Simulation summary

Task: estimate the ωB97M-V/SMD//B3LYP-D4 with no outer waters result for aqueous [Ta(HPO4)(OH)3(H2O)2] (distorted octahedral, singlet, ligand bound by 1 phosphoryl O, protonated at phosphoryl O; ligand, in any protonation state: phosphate).
Answer: Wiberg bond order from Ta to the ligand's phosphoryl O 0.75, smallest WBI between Ta and coordinated OH⁻ 0.97, greatest Wiberg bond index from Ta to a hydroxido ligand 1.02, lowest Ta–H2O bond order (Wiberg) 0.31 and maximum Ta–OH₂ Wiberg bond index 0.39